Simulation summary

[Hartree-Fock] KC (space group I4₁/acd, #142), P_C, 1/16 substitution (remark: doubtful: the cell isn't fully relaxed): net spin magnetic moment per cell = 1 μB, largest on-site spin moment = 0.574 μB
[r2SCAN] Sc₄Cu₄PO₇ (space group P3̄m1, #164), dopants on mutually distant sites: net spin magnetic moment per cell = 2 μB, largest on-site spin moment = 0.239 μB, defect–defect interaction energy (negative if attractive) = 0.227 eV
[PBEsol] K₂GeCl₆ (space group I4/m, #87), neutral V_K, supercell size: 36 atoms (remark: doubtful): net spin magnetic moment per cell = 0.383 μB, largest on-site spin moment = 0.016 μB
[HSE06] MnHgTe2 (space group R-3m), Al substituting for Hg, 1 in 7: net spin magnetic moment per cell = 24.97 μB, largest on-site spin moment = 4.109 μB
[HSE06+SOC] Ba₂AuN (space group R3̄m, #166), Ge_N, 1/13 substitution: net spin magnetic moment per cell = 0.989 μB, largest on-site spin moment = 0.268 μB, maximum magnitude of the site-projected orbital moment = 0.001 μB
[r²SCAN+D3(BJ)-ATM] GaAl₃N₄ (space group I4̄2m, #121), neutral V_Al (site 1 of 2), supercell size: 40 atoms: net spin magnetic moment per cell = 3 μB, largest on-site spin moment = 0.531 μB
[r²SCAN+rVV10] Cs₂IrOCl₅ (space group Cmcm, #63), Se_O, 1/4 substitution: net spin magnetic moment per cell = 8 μB, largest on-site spin moment = 0.846 μB
[PBEsol] BaRuO4F (space group C2/m), Co substituting for Ru, 1 in 4 (remark: doubtful: the moment doesn't fit the electron count, so bands are partly filled on this k-mesh): net spin magnetic moment per cell = 2.432 μB, largest on-site spin moment = 0.589 μB
[r2SCAN] NiCu₅Al₄ (space group P3m1, #156), Si_Al (site 1 of 4), 6.25% Si doping (remark: doubtful): net spin magnetic moment per cell = 1.449 μB
[PBEsol+D3] ilmenite-type ZnSnO3 (space group R-3), P substituting for Zn, 25% P: net spin magnetic moment per cell = 0.969 μB, largest on-site spin moment = 0.338 μB
[mBEEF] double perovskite Sr₂CoNbO₆ (space group Fm3̄m, #225), neutral V_Sr, supercell size: 40 atoms (remark: doubtful): net spin magnetic moment per cell = 18 μB
[SOGGA] BaSi7P10 (space group P1), Ge substituting for P (site 3 of 10), 1 in 20 (remark: doubtful: the moment doesn't fit the electron count, so bands are partly filled on this k-mesh): net spin magnetic moment per cell = 0.857 μB, largest on-site spin moment = 0.200 μB
[r2SCAN] Ga2Te5 (space group I4/m), Nb substituting for Ga, 12.5% Nb: net spin magnetic moment per cell = 2 μB, largest on-site spin moment = 1.431 μB
[r2SCAN] BaUO₄ (space group Pbcm, #57), neutral Fᵢ, supercell size: 24 atoms: net spin magnetic moment per cell = 0.998 μB, largest on-site spin moment = 0.613 μB
[r²SCAN+D3(BJ)] Cs₂SnCl₃Br (space group I4mm, #107), Sb_Sn, 1/5 substitution: net spin magnetic moment per cell = 1 μB, largest on-site spin moment = 0.369 μB
[r²SCAN+D3(BJ)] CsAlTe₂ (space group C2/c, #15), P_Te, 1/24 substitution: net spin magnetic moment per cell = 1 μB, largest on-site spin moment = 0.420 μB
[LDA] AlSe (space group P63mc), As substituting for Se (site 4 of 4), 1 in 24 (remark: doubtful): net spin magnetic moment per cell = 0.000 μB, largest on-site spin moment = 0.000 μB
[PBEsol] HfNb₃O₆ (space group R3̄, #148), Y_Hf, 1/4 substitution (remark: doubtful: the moment doesn't fit the electron count, so bands are partly filled on this k-mesh): net spin magnetic moment per cell = 0.720 μB, largest on-site spin moment = 0.042 μB
[PBEsol] K2NaInP2 (space group C2/c), Se substituting for P, 1 in 8 (remark: doubtful: the moment doesn't fit the electron count, so bands are partly filled on this k-mesh): net spin magnetic moment per cell = 0.555 μB, largest on-site spin moment = 0.044 μB
[r2SCAN] Ni₅Sn (space group R32, #155), neutral V_Ni (next to 9 Ni and 3 Sn), supercell size: 24 atoms (remark: doubtful): net spin magnetic moment per cell = 7.017 μB
[PBEsol] CsNaPH (space group P3m1, #156), Ge_P, 25% Ge doping: net spin magnetic moment per cell = 1 μB, largest on-site spin moment = 0.062 μB
[LDA] Sr₄Bi₂O (space group P2₁/m, #11), neutral Biᵢ, supercell size: 28 atoms (remark: doubtful): net spin magnetic moment per cell = 0.363 μB, largest on-site spin moment = 0.075 μB
[MS1] GaAl₆PAs₆ (space group R3m, #160), neutral Pᵢ, supercell size: 42 atoms: net spin magnetic moment per cell = 0.983 μB, largest on-site spin moment = 0.272 μB
[HLE17] TiVCl₆ (space group C2/m, #12), Cd_V, 1/4 substitution (remark: doubtful): net spin magnetic moment per cell = 9 μB, largest on-site spin moment = 2.454 μB